Calculated properties

M'-type lutetium orthotantalate, neutral O vacancy (V$_\text{O}$) by DFT (r2SCAN) => M$_{tot}$(with vacancy) − M$_{tot}$(pristine) 0.00 Bohr magnetons
ThNiSbN [P4/nmm], neutral N vacancy by DFT (r2SCAN) => M$_{tot}$(with vacancy) − M$_{tot}$(pristine) 0.00 Bohr magnetons
S$_5$Zn$_6$ [I$\bar{4}$m2], neutral Zn vacancy (V$_\text{Zn}$) by DFT (r2SCAN) => M$_{tot}$(with vacancy) − M$_{tot}$(pristine) 0.00 Bohr magnetons
gamma-dimagnesium silicate, neutral Mg vacancy (V$_\text{Mg}$) by DFT (r2SCAN) => M$_{tot}$(with vacancy) − M$_{tot}$(pristine) 2 Bohr magnetons
N$_3$Ta$_2$ [P$\bar{4}$m2], neutral N vacancy (V$_\text{N}$) by DFT-LDA => M$_{tot}$(with vacancy) − M$_{tot}$(pristine) 0.00 Bohr magnetons
CrFeK$_4$O$_8$ [P2$_1$/m], neutral O vacancy (V$_\text{O}$) by DFT (r2SCAN) => M$_{tot}$(with vacancy) − M$_{tot}$(pristine) 0.00 Bohr magnetons
As$_2$Ba$_2$Cd [Ibam], neutral Cd vacancy (V$_\text{Cd}$) by DFT (r2SCAN) => M$_{tot}$(with vacancy) − M$_{tot}$(pristine) 0.00 Bohr magnetons
Ca$_2$O$_6$SnTi [P2$_1$/c], neutral O vacancy (V$_\text{O}$) by DFT (r2SCAN) => M$_{tot}$(with vacancy) − M$_{tot}$(pristine) 0.00 Bohr magnetons
rock-salt thallous chloride [Fm$\bar{3}$m], neutral Cl vacancy (V$_\text{Cl}$) by r²SCAN+rVV10 => M$_{tot}$(with vacancy) − M$_{tot}$(pristine) 0.92 Bohr magnetons
rutile chromium(IV) oxide, neutral O vacancy (V$_\text{O}$) by r²SCAN+U => M$_{tot}$(with vacancy) − M$_{tot}$(pristine) 2 Bohr magnetons
ZrAs$_2$O$_7$ (zirconium pyroarsenate) [P2$_1$], neutral O vacancy (V$_\text{O}$) by DFT (r2SCAN) => M$_{tot}$(with vacancy) − M$_{tot}$(pristine) 0.00 Bohr magnetons
Bi4Si3O12 [I-43d], neutral O vacancy by DFT (r2SCAN) => M$_{tot}$(with vacancy) − M$_{tot}$(pristine) 0.00 Bohr magnetons
BaFeO$_3$ [R3m], neutral O vacancy (V$_\text{O}$) by r²SCAN+U => M$_{tot}$(with vacancy) − M$_{tot}$(pristine) 0.00 Bohr magnetons
AgCdO$_7$Sb$_2$ [P$\bar{4}$m2], neutral O vacancy (V$_\text{O}$) by DFT (r2SCAN) => M$_{tot}$(with vacancy) − M$_{tot}$(pristine) 0.01 Bohr magnetons
FeMnO$_6$Sr$_2$ [P4/mmm], neutral O vacancy (V$_\text{O}$) by r²SCAN+U => M$_{tot}$(with vacancy) − M$_{tot}$(pristine) -0.27 Bohr magnetons
GeSi4O(AsO4)6 [R-3], neutral O vacancy by DFT (r2SCAN) => M$_{tot}$(with vacancy) − M$_{tot}$(pristine) 0.00 Bohr magnetons
CuGdO$_2$ [R$\bar{3}$m], neutral O vacancy (V$_\text{O}$) by DFT (r2SCAN) => M$_{tot}$(with vacancy) − M$_{tot}$(pristine) 0.00 Bohr magnetons
NaNi$_3$O$_6$ [C2/m], neutral O vacancy (V$_\text{O}$) by r²SCAN+U => M$_{tot}$(with vacancy) − M$_{tot}$(pristine) -2 Bohr magnetons
CoS$_4$Ta [P2$_1$/m], neutral S vacancy (V$_\text{S}$) by r²SCAN+rVV10 => M$_{tot}$(with vacancy) − M$_{tot}$(pristine) 0.00 Bohr magnetons
N$_2$SiSr [P2$_1$/c], neutral N vacancy (V$_\text{N}$) by DFT (r2SCAN) => M$_{tot}$(with vacancy) − M$_{tot}$(pristine) 1 Bohr magnetons
CuV$_2$O$_6$ (copper(II) metavanadate) [P$\bar{1}$], neutral O vacancy (Vac$_\text{O}$) by r²SCAN+U => M$_{tot}$(with vacancy) − M$_{tot}$(pristine) 0.00 Bohr magnetons